DFT results

- hexagonal PaCuSi (P63/mmc, No. 194): r2SCAN shear modulus 87 GPa, Young's modulus 216 GPa